{"formula": "intermetallic YPd2Al2", "sg": "P4/nmm", "xc": "r2SCAN", "interband imaginary permittivity ε″ at 0.5 eV": 98, "interband imaginary permittivity ε″ at 0.75 eV": 38, "interband imaginary permittivity ε″ at 1 eV": 23, "interband imaginary permittivity ε″ at 1.25 eV": 16, "interband imaginary permittivity ε″ at 1.5 eV": 15, "interband imaginary permittivity ε″ at 2 eV": 7.4}
{"formula": "La2GeSi", "sg": "Cmc21", "xc": "r2SCAN", "interband imaginary permittivity ε″ at 0.5 eV": 30, "interband imaginary permittivity ε″ at 0.75 eV": 24, "interband imaginary permittivity ε″ at 1 eV": 21, "interband imaginary permittivity ε″ at 1.25 eV": 18, "interband imaginary permittivity ε″ at 1.5 eV": 18, "interband imaginary permittivity ε″ at 2 eV": 16}
{"formula": "ScRuSn", "sg": "I4/mmm", "xc": "r2SCAN", "interband imaginary permittivity ε″ at 3 eV": 14, "interband imaginary permittivity ε″ at 5 eV": 9.1}
{"formula": "intermetallic TbCoGa5", "sg": "P4/mmm", "xc": "r2SCAN", "interband imaginary permittivity ε″ at 3 eV": 23, "interband imaginary permittivity ε″ at 5 eV": 8.0}
{"formula": "CaMgIn2", "sg": "P4/mmm", "xc": "r2SCAN", "interband imaginary permittivity ε″ at 0.5 eV": 48, "interband imaginary permittivity ε″ at 0.75 eV": 44, "interband imaginary permittivity ε″ at 1 eV": 38, "interband imaginary permittivity ε″ at 1.25 eV": 34, "interband imaginary permittivity ε″ at 1.5 eV": 20, "interband imaginary permittivity ε″ at 2 eV": 11}
{"formula": "Gd2CCl", "sg": "R-3m", "xc": "r2SCAN", "interband imaginary permittivity ε″ at 3 eV": 6.6, "interband imaginary permittivity ε″ at 5 eV": 5.6}
{"formula": "intermetallic Sc4IrZn2Al", "sg": "R-3m", "xc": "r2SCAN", "interband imaginary permittivity ε″ at 0.5 eV": 62, "interband imaginary permittivity ε″ at 0.75 eV": 34, "interband imaginary permittivity ε″ at 1 eV": 27, "interband imaginary permittivity ε″ at 1.25 eV": 25, "interband imaginary permittivity ε″ at 1.5 eV": 21, "interband imaginary permittivity ε″ at 2 eV": 20}
{"formula": "intermetallic Cr2FeNi", "sg": "Pmmm", "xc": "r2SCAN", "interband imaginary permittivity ε″ at 0.5 eV": 19, "interband imaginary permittivity ε″ at 0.75 eV": 24, "interband imaginary permittivity ε″ at 1 eV": 29, "interband imaginary permittivity ε″ at 1.25 eV": 35, "interband imaginary permittivity ε″ at 1.5 eV": 37, "interband imaginary permittivity ε″ at 2 eV": 36}
{"formula": "intermetallic Y2Ga4Al3", "sg": "Cmce", "xc": "r2SCAN", "interband imaginary permittivity ε″ at 0.5 eV": 110, "interband imaginary permittivity ε″ at 0.75 eV": 64, "interband imaginary permittivity ε″ at 1 eV": 45, "interband imaginary permittivity ε″ at 1.25 eV": 44, "interband imaginary permittivity ε″ at 1.5 eV": 40, "interband imaginary permittivity ε″ at 2 eV": 31}
{"formula": "tantalum vanadium boride (Ta3V3B4)", "sg": "Amm2", "xc": "r2SCAN", "interband imaginary permittivity ε″ at 0.5 eV": 46, "interband imaginary permittivity ε″ at 0.75 eV": 42, "interband imaginary permittivity ε″ at 1 eV": 41, "interband imaginary permittivity ε″ at 1.25 eV": 30, "interband imaginary permittivity ε″ at 1.5 eV": 27, "interband imaginary permittivity ε″ at 2 eV": 22}
{"formula": "intermetallic Sr2IrPtSn4", "sg": "Amm2", "xc": "r2SCAN", "interband imaginary permittivity ε″ at 3 eV": 13, "interband imaginary permittivity ε″ at 5 eV": 7.6}
{"formula": "intermetallic BaIn2Sn6", "sg": "Immm", "xc": "r2SCAN", "interband imaginary permittivity ε″ at 3 eV": 18, "interband imaginary permittivity ε″ at 5 eV": 3.3}